[DFT-HSE06] orthorhombic perovskite ErAlO3 (remark: 4f levels left out): calculated band gap E_g = 7.77 eV
[evGW0] CaAl2O4 (P21/m): calculated band gap E_g = 8.56 eV
[DFT-HSE06] SrAlSiN3 (P21): calculated band gap E_g = 4.64 eV
[r²SCAN+rVV10] monoclinic ordered AuTe0.5S0.5 (#8): calculated band gap E_g = 0.00 eV